Compound, Space group, Theory, Result, experiment
CaMg₂Cd₂, "P4/mbm, #127", PBE, ρ_calc 4.15 g/cm³; decomposition energy (negative if stable) 79 meV/atom; atomisation energy per atom 1.42 eV atom⁻¹; electronic density of states at the Fermi level N(EF) 0.49 per eV per atom, -
K₃AgCl₄, "R3m, #160", r2SCAN+rVV10, ρ_calc 2.61 g/cm³; decomposition energy (negative if stable) 46 meV/atom; atomisation energy per atom 3.24 eV atom⁻¹, -
HfTaAlC, P-6m2, r2SCAN, ρ_calc 10.85 g/cm³; decomposition energy (negative if stable) 33 meV/atom; atomisation energy per atom 7.07 eV atom⁻¹; electronic density of states at the Fermi level N(EF) 0.33 per eV per atom, -
Ba4Cd2SbAs3, Cm, r2SCAN+rVV10, ρ_calc 5.55 g/cm³; decomposition energy (negative if stable) 12 meV/atom; atomisation energy per atom 3.48 eV atom⁻¹, -
Na₂Ba₄O, "C222, #21", r2SCAN+rVV10, ρ_calc 2.92 g/cm³; atomisation energy per atom 2.81 eV atom⁻¹, -
YZn₂, "Imma, #74", PBEsol, ρ_calc 6.36 g/cm³; electronic density of states at the Fermi level N(EF) 0.64 per eV per atom, -
ScAl₂O₃N, "R3m, #160", r2SCAN, ρ_calc 3.67 g/cm³, -
ZrCl₃ (zirconium(III) chloride), "P6₃/mcm, #193", PBE, ρ_calc 2.40 g/cm³; atomisation energy per atom 4.44 eV atom⁻¹, ZrCl3 (hexagonal): density = 3 g/cm³